r2SCAN run on a Si dangling bond (backed by three Si) with added H near the interface of SiO2 on Si0.75Ge0.25(001) strained to Si, 0.8 Å into the Si0.75Ge0.25 from interface 2 (remark: one site in one model; shallow levels aren't counted; a lower structure may be missing) finished: stable charge state q for EF anywhere in the Si0.75Ge0.25 band gap = 0.00 e
HSE06 run on an O vacancy near the interface of HfO2/SiO2 on Si0.75Ge0.25(001) strained to Si, 0.9 Å into the amorphous SiO2 from interface 1, the upper (001) face of Si0.75Ge0.25 against SiO2 (remark: one site in one model; shallow levels aren't counted) finished: stable charge state q for EF anywhere in the Si0.75Ge0.25 band gap = 0.00 e
HISS run on Si vacancy with added 4 H near the interface of pseudomorphic Si0.75Ge0.25 on Si(001), 3.4 Å from interface 1 on the Si0.75Ge0.25 side (remark: one site in one model; shallow levels aren't counted) finished: stable charge state q for EF anywhere in the Si0.75Ge0.25 band gap = 0.00 e